Calculated properties

the (10-10) Al<sub>6</sub>Cu<sub>3</sub>Sr<sub>2</sub> surface [No. 189] (20.1 Å film) was studied in v2-sregTM (remark: doubtful), where its density of states N(E) averaged over approximately E<sub>F</sub> ± 0.2 eV equals 0.349 states/eV per atom. Within r2SCAN, Nb<sub>2</sub>Ti<sub>3</sub>C<sub>4</sub> [No. 12] is found to have a density of states N(E) averaged over approximately E<sub>F</sub> ± 0.2 eV of 0.335 states/eV per atom. the (001) SnCa<sub>2</sub>Ba surface [No. 63] (13.5 Å film) was studied in r2SCAN, where its density of states N(E) averaged over approximately E<sub>F</sub> ± 0.2 eV equals 0.916 states/eV per atom. Within vdW-DF2, IrCaP [No. 109] is found to have a density of states N(E) averaged over approximately E<sub>F</sub> ± 0.2 eV of 0.421 states/eV per atom. the (0001) In<sub>7</sub>Mg<sub>2</sub> surface [No. 162] (14.6 Å film) was studied in r2SCAN (remark: doubtful: the k-mesh, or the interpolation on it, may be too coarse), where its density of states N(E) averaged over approximately E<sub>F</sub> ± 0.2 eV equals 0.396 states/eV per atom. the (100) Au<sub>2</sub>RhSc surface [No. 139] (3.9 Å film) was studied in r2SCAN (remark: doubtful), where its density of states N(E) averaged over approximately E<sub>F</sub> ± 0.2 eV equals 0.439 states/eV per atom. Within PBEsol, the (100) surface of MgPd5Zn2 [I4/mmm] (8.2 Å film) is found to have a density of states N(E) averaged over approximately E<sub>F</sub> ± 0.2 eV of 0.262 states/eV per atom. Within r2SCAN, the (101) Mn<sub>2</sub>BaC<sub>2</sub> surface [No. 139] (10.2 Å film) is found to have a density of states N(E) averaged over approximately E<sub>F</sub> ± 0.2 eV of 0.594 states/eV per atom, a degree of spin polarisation around E<sub>F</sub> of -18.13 % and a maximum local spin moment of 2.916 μ_B. Within BEEF-vdW, Sn<sub>3</sub>Pd<sub>2</sub>RhYLa<sub>2</sub> [No. 38] is found to have a density of states N(E) averaged over approximately E<sub>F</sub> ± 0.2 eV of 0.485 states/eV per atom. Within HSE06, the (110) surface of FeCo3Ga2 [P4/mmm] (4.0 Å film) is found to have a density of states N(E) averaged over approximately E<sub>F</sub> ± 0.2 eV of 0.247 states/eV per atom, a degree of spin polarisation around E<sub>F</sub> of 4.36 % and a maximum local spin moment of 3.303 μ_B. the (100) Au<sub>2</sub>Zr surface [No. 139] (3.5 Å film) was studied in r2SCAN+SOC, where its density of states N(E) averaged over approximately E<sub>F</sub> ± 0.2 eV equals 0.828 states/eV per atom. Within r2SCAN, a thin (100)-oriented layer of IrRuBaAs<sub>2</sub> (about 8 Å thick, with Rh for the outermost Ru) is found to have a density of states N(E) averaged over approximately E<sub>F</sub> ± 0.2 eV of 0.501 states/eV per atom.